Calculated properties

Q: What does binary-encounter-Bethe (BEB) theory on Hartree-Fock orbitals with an ωB97M-V threshold give for gaseous Rh(MeCp)(C2H4)2 (name: bis(ethylene)(methylcyclopentadienyl)rhodium) (remark: not checked against measurements; Hartree-Fock's electronic state may differ from DFT's)?
A: The total electron-impact ionization cross section at 8 eV is 0.184 Å², the total electron-impact ionization cross section at 10 eV is 0.900 Å², the total electron-impact ionization cross section at 12 eV is 2.23 Å², the total electron-impact ionization cross section at 15 eV is 5.00 Å², the total electron-impact ionization cross section at 20 eV is 10.9 Å² and the total electron-impact ionization cross section at 30 eV is 20.0 Å².

Task: estimate the binary-encounter-Bethe (BEB) theory on Hartree-Fock orbitals with an ωB97M-V threshold result for gaseous Al(MeCp) (name: (methylcyclopentadienyl)aluminium) (remark: not checked against measurements).
Answer: total electron-impact ionization cross section at 8 eV 0.0458 Å², total electron-impact ionization cross section at 10 eV 1.17 Å², total electron-impact ionization cross section at 12 eV 2.63 Å², total electron-impact ionization cross section at 15 eV 4.46 Å², total electron-impact ionization cross section at 20 eV 7.93 Å² and total electron-impact ionization cross section at 30 eV 12.7 Å²

Q: What does binary-encounter-Bethe (BEB) theory on Hartree-Fock orbitals with an ωB97M-V threshold give for gaseous SnEt2Cl (name: chlorodiethyltin) (remark: not checked against measurements)?
A: The total electron-impact ionization cross section at 8 eV is 0.0524 Å², the total electron-impact ionization cross section at 10 eV is 0.418 Å², the total electron-impact ionization cross section at 12 eV is 1.01 Å², the total electron-impact ionization cross section at 15 eV is 2.98 Å², the total electron-impact ionization cross section at 20 eV is 7.26 Å² and the total electron-impact ionization cross section at 30 eV is 13.1 Å².

Q: What does binary-encounter-Bethe (BEB) theory on Hartree-Fock orbitals with an ωB97M-V threshold give for gaseous TaCl(NMe2) (name: chloro(dimethylamido)tantalum) (remark: not checked against measurements; Hartree-Fock's electronic state may differ from DFT's; a ground state's spin is unsure; spin-contaminated)?
A: The total electron-impact ionization cross section at 8 eV is 0.212 Å², the total electron-impact ionization cross section at 10 eV is 0.969 Å², the total electron-impact ionization cross section at 12 eV is 1.88 Å², the total electron-impact ionization cross section at 15 eV is 3.73 Å², the total electron-impact ionization cross section at 20 eV is 7.19 Å² and the total electron-impact ionization cross section at 30 eV is 11.9 Å².

Q: What does binary-encounter-Bethe (BEB) theory on Hartree-Fock orbitals with an ωB97M-V threshold give for gaseous YCl2 (name: yttrium dichloride) (remark: not checked against measurements; Hartree-Fock's electronic state may differ from DFT's)?
A: The total electron-impact ionization cross section at 8 eV is 0.421 Å², the total electron-impact ionization cross section at 10 eV is 0.987 Å², the total electron-impact ionization cross section at 12 eV is 1.42 Å², the total electron-impact ionization cross section at 15 eV is 3.09 Å², the total electron-impact ionization cross section at 20 eV is 5.85 Å² and the total electron-impact ionization cross section at 30 eV is 8.83 Å².

Q: What does binary-encounter-Bethe (BEB) theory on Hartree-Fock orbitals with an ωB97M-V threshold give for gaseous MnH (name: manganese monohydride) (remark: not checked against measurements; Hartree-Fock's electronic state may differ from DFT's; a ground state's spin is unsure)?
A: The total electron-impact ionization cross section at 8 eV is 0.234 Å², the total electron-impact ionization cross section at 10 eV is 0.713 Å², the total electron-impact ionization cross section at 12 eV is 1.35 Å², the total electron-impact ionization cross section at 15 eV is 2.22 Å², the total electron-impact ionization cross section at 20 eV is 3.24 Å² and the total electron-impact ionization cross section at 30 eV is 4.30 Å².

Q: What does binary-encounter-Bethe (BEB) theory on Hartree-Fock orbitals with an ωB97M-V threshold give for gaseous AlH(nBu) (name: butylhydridoaluminium) (remark: not checked against measurements)?
A: The total electron-impact ionization cross section at 8 eV is 0.327 Å², the total electron-impact ionization cross section at 10 eV is 0.849 Å², the total electron-impact ionization cross section at 12 eV is 1.48 Å², the total electron-impact ionization cross section at 15 eV is 3.00 Å², the total electron-impact ionization cross section at 20 eV is 6.30 Å² and the total electron-impact ionization cross section at 30 eV is 10.8 Å².

Task: estimate the binary-encounter-Bethe (BEB) theory on Hartree-Fock orbitals with an ωB97M-V threshold result for gaseous MoO(OEt) (name: ethoxooxomolybdenum) (remark: not checked against measurements; Hartree-Fock's electronic state may differ from DFT's).
Answer: total electron-impact ionization cross section at 8 eV 0.0427 Å², total electron-impact ionization cross section at 10 eV 0.308 Å², total electron-impact ionization cross section at 12 eV 0.637 Å², total electron-impact ionization cross section at 15 eV 1.57 Å², total electron-impact ionization cross section at 20 eV 4.07 Å² and total electron-impact ionization cross section at 30 eV 7.88 Å²

Task: estimate the binary-encounter-Bethe (BEB) theory on Hartree-Fock orbitals with an ωB97M-V threshold result for gaseous W(NMe2) (name: (dimethylamido)tungsten) (remark: not checked against measurements; Hartree-Fock's electronic state may differ from DFT's).
Answer: total electron-impact ionization cross section at 8 eV 0.505 Å², total electron-impact ionization cross section at 10 eV 1.37 Å², total electron-impact ionization cross section at 12 eV 2.59 Å², total electron-impact ionization cross section at 15 eV 4.23 Å², total electron-impact ionization cross section at 20 eV 6.96 Å² and total electron-impact ionization cross section at 30 eV 10.6 Å²

Q: What does binary-encounter-Bethe (BEB) theory on Hartree-Fock orbitals with an ωB97M-V threshold give for gaseous Ti(NH2)2(NMe2)2 (name: diamidobis(dimethylamido)titanium) (remark: not checked against measurements; Hartree-Fock's electronic state may differ from DFT's)?
A: The total electron-impact ionization cross section at 8 eV is 0.0353 Å², the total electron-impact ionization cross section at 10 eV is 0.525 Å², the total electron-impact ionization cross section at 12 eV is 1.53 Å², the total electron-impact ionization cross section at 15 eV is 3.57 Å², the total electron-impact ionization cross section at 20 eV is 8.56 Å² and the total electron-impact ionization cross section at 30 eV is 16.1 Å².

Task: estimate the binary-encounter-Bethe (BEB) theory on Hartree-Fock orbitals with an ωB97M-V threshold result for gaseous Ru(iPrCp)2 (name: bis(isopropylcyclopentadienyl)ruthenium) (remark: not checked against measurements; Hartree-Fock's electronic state may differ from DFT's).
Answer: total electron-impact ionization cross section at 8 eV 0.587 Å², total electron-impact ionization cross section at 10 eV 2.00 Å², total electron-impact ionization cross section at 12 eV 4.04 Å², total electron-impact ionization cross section at 15 eV 7.98 Å², total electron-impact ionization cross section at 20 eV 16.9 Å² and total electron-impact ionization cross section at 30 eV 30.1 Å²

Q: What does binary-encounter-Bethe (BEB) theory on Hartree-Fock orbitals with an ωB97M-V threshold give for gaseous W(C6H6)(CO)3 (name: (benzene)tricarbonyltungsten) (remark: not checked against measurements; Hartree-Fock's electronic state may differ from DFT's)?
A: The total electron-impact ionization cross section at 8 eV is 0.451 Å², the total electron-impact ionization cross section at 10 eV is 1.93 Å², the total electron-impact ionization cross section at 12 eV is 3.25 Å², the total electron-impact ionization cross section at 15 eV is 5.34 Å², the total electron-impact ionization cross section at 20 eV is 9.72 Å² and the total electron-impact ionization cross section at 30 eV is 17.3 Å².

Task: estimate the binary-encounter-Bethe (BEB) theory on Hartree-Fock orbitals with an ωB97M-V threshold result for gaseous Al(OAc)2 (name: bis(acetato)aluminium) (remark: not checked against measurements).
Answer: total electron-impact ionization cross section at 8 eV 0.260 Å², total electron-impact ionization cross section at 10 eV 0.701 Å², total electron-impact ionization cross section at 12 eV 1.05 Å², total electron-impact ionization cross section at 15 eV 1.79 Å², total electron-impact ionization cross section at 20 eV 4.38 Å² and total electron-impact ionization cross section at 30 eV 9.30 Å²

Q: What does binary-encounter-Bethe (BEB) theory on Hartree-Fock orbitals with an ωB97M-V threshold give for gaseous PH(NMe2) (name: (dimethylamido)hydridophosphorus) (remark: not checked against measurements)?
A: The total electron-impact ionization cross section at 8 eV is 0.225 Å², the total electron-impact ionization cross section at 10 eV is 0.591 Å², the total electron-impact ionization cross section at 12 eV is 1.18 Å², the total electron-impact ionization cross section at 15 eV is 2.33 Å², the total electron-impact ionization cross section at 20 eV is 4.73 Å² and the total electron-impact ionization cross section at 30 eV is 8.34 Å².

Q: What does binary-encounter-Bethe (BEB) theory on Hartree-Fock orbitals with an ωB97M-V threshold give for gaseous In(vinyl)2 (name: divinylindium) (remark: not checked against measurements)?
A: The total electron-impact ionization cross section at 8 eV is 0.188 Å², the total electron-impact ionization cross section at 10 eV is 0.596 Å², the total electron-impact ionization cross section at 12 eV is 1.68 Å², the total electron-impact ionization cross section at 15 eV is 3.42 Å², the total electron-impact ionization cross section at 20 eV is 6.31 Å² and the total electron-impact ionization cross section at 30 eV is 10.3 Å².

Task: estimate the binary-encounter-Bethe (BEB) theory on Hartree-Fock orbitals with an ωB97M-V threshold result for gaseous Sc(OH) (name: hydroxoscandium) (remark: not checked against measurements; its ionization threshold is unsure; Hartree-Fock's electronic state may differ from DFT's; spin-contaminated).
Answer: total electron-impact ionization cross section at 8 eV 1.26 Å², total electron-impact ionization cross section at 10 eV 2.42 Å², total electron-impact ionization cross section at 12 eV 3.28 Å², total electron-impact ionization cross section at 15 eV 4.27 Å², total electron-impact ionization cross section at 20 eV 5.51 Å² and total electron-impact ionization cross section at 30 eV 6.74 Å²